Formula & Space group & Theory & Surface energy per unit area [J/m^2] \\
\hline
Ag$_2$CdSnSe$_2$S$_2$(110) surface & P2$_1$ & r2SCAN+rVV10 & 0.44 \\